Computed values

Al2Se2ClBr in Pmm2, neutral Se(Cl) center, (001) biaxial strain ε = -1.2% (indexed on the ordered crystal's axes), 24 atoms per cell by PBE+D3(BJ) => mean outward shift of the defect site's first shell of neighbours -0.118 Å, largest shift of a host atom 0.126 Å
P2Te3 (010) in Pnma, 5.8 Å slab by HSE06 => electron affinity 4.53 eV
ScBiSb2Se3Te3 in Pm, 2D sheet, 2L by vdW-DF-C09 (remark: doubtful) => ionization potential 5.60 eV
wurtzite CdS (11-20), 4.2 Å slab by PBEsol => calculated smallest direct gap 2.577 eV [measured: bulk CdS (P63mc): band gap = 2.4 eV (bulk)]
TiMo in Cmmm by PBEsol => lattice constant a 3.133 Å, lattice constant b 4.625 Å, lattice constant c 4.246 Å, density 7.763 g/cm³, mean distance to the nearest neighbour 2.639 Å, shortest distance between two atoms 2.639 Å
WMo3S3Se5 in P3m1, neutral S vacancy (site 3 of 3), 36-atom cell, from the pure elements by PBE (remark: doubtful: it includes the strain energy of another functional's geometry) => formation energy 2.96 eV
SnGeBi4Te8 in C2/m by rev-vdW-DF2 => formation energy -0.22 eV/atom
ordered AlP0.5As0.5 in P-4m2, neutral V(As) center (site 2 of 2), supercell of 24 atoms by HSE06+D3(BJ) => calculated gap between filled and empty levels 0.000 eV
Hf5Si3 in P63/mcm, Nb(Hf) center (15-fold site), 5% Nb substitution by r²SCAN => density of states within about 0.4 eV of the Fermi level 0.493 states/eV per atom
BiSbN2F2 in C2/c by B3LYP => calculated band gap 3.18 eV
AlB2-type YB2, C(B) center, 12.5% C substitution by r²SCAN => density of states within about 0.4 eV of the Fermi level 0.258 states/eV per atom
Si3C in P3m1, neutral C-on-Si antisite (site 3 of 9), 36-atom cell, C-rich by PET-MAD-S 1.6 (machine-learned potential) => formation energy -0.69 eV
Zn6S5Se in P3m1, neutral V(S) center (site 3 of 5), supercell of 36 atoms by PBEsol => mean outward shift of the defect site's first shell of neighbours -0.320 Å, largest shift of a host atom 0.692 Å
BiSbS3 in C2/m, 2D sheet, 2L by r2SCAN+D3(BJ) => ionization potential 5.87 eV
Li2Ga (010) in Cmcm, 18.7 Å slab by SCAN => density of states within about 0.2 eV of the Fermi level 0.348 states/eV per atom
Ta3WN4 (100) in Imm2, 4.4 Å slab by PBEsol => work function 4.25 eV
WMo2CrN4 in P-3m1, In(Cr) center, substituted fraction x = 1/4 by LDA => substitution energy 4.12 eV
W3S4Se2 in Cm, neutral W(Se) center (site 2 of 2), supercell of 27 atoms by LDA => calculated widest gap near the Fermi level 0.401 eV, calculated gap between filled and empty levels 0.038 eV
L12 Mg3In in Pm-3m by PBE => density of states within about 0.4 eV of the Fermi level 0.364 states/eV per atom
sinoite (Si2N2O), (110) surface plane, 18.9 Å slab by HSE06@PBE => ionization potential 7.71 eV
Ta2NbWO8 in P-1 by MACE-MPA-0 (machine-learned potential) (remark: doubtful: it relaxed to a cell whose proportions differ from the given one's by over 8%) => shear modulus (Hill average) 56.21 GPa, Young's modulus (Hill average) 153.5 GPa, highest zone-centre vibration of the computed cell 621.2 cm⁻¹, energy of mixing from Nb3WO8 and Ta3WO8 in the C2/m structure -18.38 meV/atom, Poisson's ratio (Hill average) 0.365, longitudinal speed of sound in a polycrystal 5.549 km/s
VSn2S2Se4 in C2/m by PBE+D3(BJ) => lattice constant a 19.62 Å, lattice constant b 3.613 Å, lattice constant c 5.695 Å, density 5.499 g/cm³, mean distance to the nearest neighbour 2.547 Å, β of the conventional cell 90.52 °
ordered Zr0.5Ti0.5Si2 in Amm2, Al(Si) center (site 4 of 4), substituted fraction x = 1/20 by MACE-MPA-0 (machine-learned potential) => substitution energy 0.24 eV
HfSnS2Se2 in Pm, 2D sheet, 1L by PBE+D3(BJ) => mean distance to the nearest neighbour 2.581 Å, height between the outermost atoms 3.106 Å, lattice constant a 3.682 Å, lattice constant b 6.528 Å